Computed values

Bi2Se2Te (space group R3m), sheet, 2 layers; r2SCAN+D3(BJ) (remark: doubtful); electron affinity 4.4 eV